Calculated properties

* Bi2IrRhZr2 (Pm, no. 6), 193Ir Mössbauer spectrum: DFT-r2SCAN average Mössbauer isomer shift (IS) referenced to iridium metal 0.32 mm/s
* ScIrAl (Pnma): DFT-r2SCAN enthalpy of formation -1.00 eV atom⁻¹
* Zn4Pd2La (P4_2/mnm, no. 136): DFT-r2SCAN (ρλ)_max (worst transport axis) 20.1 ×10⁻¹⁶ Ω m²
* Nb5B2Sb (I4/mcm): DFT-r2SCAN reflectivity at 450 nm 46 %, reflectivity at 550 nm 52 %, reflectivity at 633 nm 53 %, reflectivity at 650 nm 53 %
* ZnCuSi4O10 (P4/ncc, no. 130): r2SCAN+U enthalpy of formation -2.60 eV atom⁻¹
* UBaRbO4 (I4mm, no. 107): r2SCAN+U n(U 5f) per atom summed over filled states 2.6, barycentre of the filled part of the U 5f band referenced to the valence band edge E_v -1.57 eV, n(O 2p) per atom summed over filled states 4.8, barycentre of the filled part of the O 2p band referenced to the valence band edge E_v -2.87 eV
* Ga2Ag4La3 (C2/m, no. 12): DFT-r2SCAN La-5d N(E_F) per eV per La atom 1.01, La-4f N(E_F) per eV per La atom 0.15, Ag-4d N(E_F) per eV per Ag atom 0.075, Ga-4s N(E_F) per eV per Ga atom 0.032, Ga-4p N(E_F) per eV per Ga atom 1.30
* Na7O2At3 (I4/mmm, no. 139): DFT-r2SCAN density-of-states mass of conduction electrons 0.23 mₑ, 300 K effective density of conduction-band states N_C 2.8e+18 cm⁻³, energy of the next conduction band above the lowest one 1.38 eV, valence-band hole effective mass 6.1 mₑ, valence band DOS mass 7.4 mₑ, valence band effective density of states N_v at 300 K 5e+20 cm⁻³